crystal	space group	method	remark	ΔE_mix vs. F222 GeSiO4 and F222 SnSiO4 [meV/atom]
SnGeSi2O8	C2, no. 5	SevenNet-l3i5+D3(BJ) (machine-learned potential)	doubtful: the cell and its end members may not have kept one structure	-1.479